Simulation summary

[HSE06 on r2SCAN geometries] low-density non-crystalline InGaZnO4 (mass density 5.24 g/cm³), O atom (bonded to 2 In and 1 Ga at 1.81 to 2.18 Å), quenched, defect-free, sample ID 4 (remark: such values missed their lab check; a learned potential made the glass): quadrupole coupling C_Q of ¹⁷O = 3.94 MHz